DFT results

PET-MAD-S 1.6 (machine-learned potential) gives SrMgPd₂ (R3̄m) (remark: without LO-TO splitting) a maximum zone-center phonon frequency (no LO-TO splitting) of 286 cm^-1.
PET-OMat-S (machine-learned potential) predicts that RuNi₃Cu₂ (P3m1) (remark: without LO-TO splitting) has a maximum zone-center phonon frequency (no LO-TO splitting) of 283 cm^-1.
DFT-PBEsol gives Sr₄SSe₃ (P2/c) (remark: without LO-TO splitting) a maximum zone-center phonon frequency (no LO-TO splitting) of 201 cm^-1.
DFT-PBEsol gives Ti3CrRu4 (P4/mmm) (remark: without LO-TO splitting) a maximum zone-center phonon frequency (no LO-TO splitting) of 356 cm^-1.
DFT-PBEsol gives Y₃PdZn₂ (P4/mmm) (remark: without LO-TO splitting) a maximum zone-center phonon frequency (no LO-TO splitting) of 175 cm^-1.
DFT-PBEsol predicts that BaCaAg2Zn2 (P-3m1) (remark: without LO-TO splitting) has a maximum zone-center phonon frequency (no LO-TO splitting) of 188 cm^-1.
DFT-PBEsol gives SnGe₄SSe₄ (R3m) (remark: without LO-TO splitting) a maximum zone-center phonon frequency (no LO-TO splitting) of 231 cm^-1.
DFT-PBEsol predicts that BaCaZn (P4/nmm) (remark: without LO-TO splitting) has a maximum zone-center phonon frequency (no LO-TO splitting) of 167 cm^-1.
DFT-PBEsol gives Zn₅Se₃Te₂ (R3m) (remark: without LO-TO splitting) a maximum zone-center phonon frequency (no LO-TO splitting) of 232 cm^-1.
MACE-MPA-0+D3(BJ) (machine-learned potential) predicts that In₂HfO₅ (Cmcm) (remark: without LO-TO splitting) has a maximum zone-center phonon frequency (no LO-TO splitting) of 720 cm^-1.
DFT-PBEsol predicts that Ga₂AlB₂As₅ (R3m) (remark: without LO-TO splitting) has a maximum zone-center phonon frequency (no LO-TO splitting) of 650 cm^-1.
PET-OMAD-S (machine-learned potential) gives Al₅P₃Sb₂ (Imm2) (remark: without LO-TO splitting) a maximum zone-center phonon frequency (no LO-TO splitting) of 421 cm^-1.